## ZrIrPdAl (F-43m), (110) surface, 6.7 Å film
HLE17 results
density of states N(E) averaged over approximately E_F ± 0.2 eV: 0.614 states/eV per atom

## BeCd2O3(110) (Cmc21, #36), film 15.0 angstroms in thickness
GGA-PBEsol results
EA: 5.17 eV